First-principles data

Q³ α-cristobalite SiO2(101) surface (4.9 SiOH nm⁻²), band of the Si-O stretch of OH bonded to Al and Si (one mode per cell) at the reacting site after the step O-SiMe3* + Al2Me6 → O-Al2Me5* + SiMe4 (earlier: SiMe3(NMe2) binds at O-H and loses NMe2 as HNMe2), 1.6 nm² cell by rev-vdW-DF2 (remark: the product may have lower forms) => mean length of the stretching bonds 1.692 Å
H–Si(111) (one Si–H bond per surface Si), band of the N-C stretch of CH2 bonded to C and N (mixed with the N-C stretch of CH3 bonded to N; 3 modes per cell) at the reacting site after the step Si-H* + Hf(NEtMe)4 → Si-Hf(NEtMe)3* + HNEtMe, 1.2 nm² cell by rev-vdW-DF2 (remark: the product may have lower forms) => mean length of the stretching bonds 1.460 Å
clean Ru(0001) surface, band of the W-C stretch of C bonded to O, Ru and W (mixed with the skeletal bend at C bonded to O and W; skeletal bend at W bonded to four C and four Ru; 2 modes per cell) at the reacting site after the step W(CO)5* → W(CO)4* + CO* (earlier: W(CO)6 dissociates at its bond to CO), 1.0 nm² cell by rev-vdW-DF2 (remark: the product may have lower forms) => mean length of the stretching bonds 2.013 Å